Calculated properties

## rhombohedral ordered Cd0.5Hg0.5S (R3m)
DFT (r2SCAN) results
me*: 0.06 m_e

## tetragonal Ruddlesden-Popper Sr3Hf2O7 (I4/mmm)
DFT (PBE) results
me*: 0.51 m_e

## Mg2CdIn2SiO8 (Cm), +1.6% biaxial strain in the (001) plane, other dimensions held
DFT (PBE) results
me*: 0.25 m_e

## cubic potassium telluride (Fm-3m)
DFT (r2SCAN) results
me*: 0.32 m_e